Simulation summary

PBEsol run on GaAlO3 in No. 8 finished: lattice constant a = 12.04 Å, lattice constant b = 2.984 Å, lattice constant c = 5.738 Å, density = 4.804 g/cm³, mean distance to the nearest neighbour = 1.827 Å, β of the conventional cell = 103.9 °
SevenNet-l3i5 (machine-learned potential) run on HfSn2GeO8 in P-1 finished: formation energy = -2.1 eV/atom
revPBE run on Pd3AuSn2 in No. 164, neutral Pd monovacancy (14-fold site), periodic cell with 36 atoms finished: density of states within about 0.4 eV of the Fermi level = 0.362 states/eV per atom
PBEsol run on InAl4P5 (11-20) in No. 160, 5.9-Å-thick slab finished: surface energy = 0.9 J/m2